formula, space group, method, result
Pb2(CN2)Br2, C2/m, r2SCAN shifted to the HSE06 gap + spin-orbit coupling, refractive index at 589 nm (at 18° from c) 2.32; refractive index at 589 nm (along b) 2.39; refractive index at 589 nm (at 10° from a) 2.96
C₁₃H₁₁CuN₃O₂S, P1̄, r2SCAN+rVV10 shifted to the HSE06 gap, refractive index at 589 nm (at 33° from a) 1.73; refractive index at 589 nm (at 12° from b) 1.94; refractive index at 589 nm (at 52° from c) 2.10
C₆H₁₀FNO₄, P1̄, r2SCAN+rVV10 shifted to the HSE06 gap, refractive index at 589 nm (at 54° from c) 1.53; refractive index at 589 nm (at 37° from c) 1.56; refractive index at 589 nm (at 19° from a) 1.67
Cs2CdZrS4, Fddd, r2SCAN+rVV10 shifted to the HSE06 gap, refractive index at 589 nm (along a) 2.17; refractive index at 589 nm (along b) 2.09; refractive index at 589 nm (along c) 2.06
CaZn(SO₄)₂, C2/m, r2SCAN shifted to the HSE06 gap, refractive index at 589 nm (along b) 1.64; refractive index at 589 nm (along a) 1.64; refractive index at 589 nm (perpendicular to the ab plane) 1.66
IrBr₂Cl, C2/m, r2SCAN+rVV10 shifted to the HSE06 gap, refractive index at 589 nm (at 32° from c) 2.26; refractive index at 589 nm (along b) 2.46; refractive index at 589 nm (at 14° from a) 2.54
ZrTeS₄, P2/m, r2SCAN+rVV10 shifted to the HSE06 gap, refractive index at 589 nm (nearly perpendicular to the ab plane) 3.24; refractive index at 589 nm (at 4° from a) 5.27; refractive index at 589 nm (along b) 5.25
Bi₄V₂O₁₁, P1̄, r2SCAN shifted to the HSE06 gap, refractive index at 589 nm (at 45° from b) 2.38; refractive index at 589 nm (at 39° from a) 2.45; refractive index at 589 nm (at 11° from c) 2.48
NaTi₄O₈, P1̄, r2SCAN+U shifted to the HSE06 gap, refractive index at 589 nm (at 22° from b) 1.84; refractive index at 589 nm (at 10° from c) 1.97; refractive index at 589 nm (nearly perpendicular to the bc plane) 2.24
CaAl₂P₂, P6₃/mmc, r2SCAN shifted to the HSE06 gap, refractive index at 589 nm (across c) 3.26; refractive index at 589 nm (along c) 3.55
scheelite-type AgReO₄, -, r2SCAN shifted to the HSE06 gap, refractive index at 589 nm (across c) 2.27; refractive index at 589 nm (along c) 2.23
NaCaMgCrSi4O12, C2, r2SCAN+U shifted to the HSE06 gap, refractive index at 589 nm (at 29° from c) 1.68; refractive index at 589 nm (along b) 1.70; refractive index at 589 nm (at 46° from a) 1.71
TeS₂, Pbcn, r2SCAN+rVV10 shifted to the HSE06 gap, refractive index at 589 nm (along a) 3.46; refractive index at 589 nm (along b) 2.82; refractive index at 589 nm (along c) 4.34
IrSbS, Pca2₁, r2SCAN shifted to the HSE06 gap, refractive index at 589 nm (along a) 4.16; refractive index at 589 nm (along b) 4.18; refractive index at 589 nm (along c) 4.16
BaBi(PO₄)₂, P3̄, r2SCAN shifted to the HSE06 gap, refractive index at 589 nm (across c) 2.62; refractive index at 589 nm (along c) 2.96
CsNiNbO₂F₄, C2, r2SCAN+U shifted to the HSE06 gap, refractive index at 589 nm (at 11° from c) 1.68; refractive index at 589 nm (along b) 1.71; refractive index at 589 nm (at 33° from a) 1.84